Simulation summary

Crystal, System, Functional, Remark, ¹⁷O QCC (C_Q) [MHz]
low-density amorphous InGaZnO4 (5.24 g/cm³), "O atom (bonded to 2 Ga and 1 Zn at 1.80 to 1.95 Å), undefected host, quenched structure no. 2", LAK on r2SCAN geometries, such values missed their lab check; a learned potential made the glass, 4.63